Tl2NdSmSe4 (space group P2/m) was studied in r²SCAN+rVV10, where its mean Tl Bader volume equals 31.0 Å³, its mean Nd Bader volume equals 20.0 Å³, its mean Sm Bader volume equals 18.8 Å³ and its mean Se Bader volume equals 34.7 Å³.
Within r2SCAN meta-GGA, C2 La1 Mn1 (space group #38) is found to have a local magnetic moment on La of -0.12 Bohr magnetons, a local magnetic moment on Mn of 2.67 Bohr magnetons and a local magnetic moment on C of -0.07 Bohr magnetons.
Ga6 Mg5 Sc1 (space group #71) was studied in r2SCAN meta-GGA, where its energy width ΔE of the hyperbolic window equals 0.00 eV and its interband ε2 averaged over 800–2500 nm equals 61.
Within r²SCAN with spin–orbit coupling, C9H10N2O (space group #2) is found to have a valence-band spin splitting of 0.00 meV, a linear-in-k valence-band spin-splitting parameter of 0.00 eV Å, a spin splitting ΔCB of 0.00 meV and a conduction-band spin-splitting constant α of 0.00 eV Å.
Within r2SCAN meta-GGA, Hf2 Ni9 Ta1 (space group #123) is found to have a Ta NQCC (absolute value) of 538 MHz and a frequency of the uppermost Ta NQR line of 115 MHz.
In3 Ni5 Sn2 (space group #63) was studied in r2SCAN meta-GGA, where its density of states at the Fermi level equals 0.40 per eV per atom.
Within r²SCAN+U, Co2 O4 Si1 (space group #62) is found to have a mean Co Bader volume of 9.5 Å³, a mean Si Bader volume of 2.9 Å³ and a mean O Bader volume of 13.1 Å³.
Within r2SCAN meta-GGA, Ni2 Pt1 Si1 (space group #69) is found to have a Ni 3d contribution to N(EF) in states per eV per Ni atom of 0.42, a Pt 5d contribution to N(EF) in states per eV per Pt atom of 0.20 and a Si 3p contribution to N(EF) in states per eV per Si atom of 0.064.
Be3 F9 Tl1 Zn1 (space group #188) was studied in r2SCAN meta-GGA, where its mean Bader effective charge QB of Tl equals 0.93 e, its mean Bader effective charge QB of Zn equals 1.56 e, its mean Bader effective charge QB of Be equals 1.79 e and its mean Bader effective charge QB of F equals -0.87 e.
Si3CCl8 (space group P-1) was studied in r²SCAN+rVV10, where its electron mass 17° off the [101] direction equals 1.1 m_0, its effective mass of electrons at an angle of 20° to the crystallographic c axis equals 1.3 m_0 and its conduction-band effective mass 7° off the ac-plane normal equals 16 m_0.
Ag2 Ba1 Ga1 Ge1 (space group #129) was studied in r2SCAN meta-GGA, where its average volume per atom equals 23 Å^3/atom.
Within r2SCAN meta-GGA, Rb3EuF7 (space group Cm) is found to have a mh at 3° to the (001) plane normal of 11 m_0 and an effective hole mass parallel to b of 30 m_0.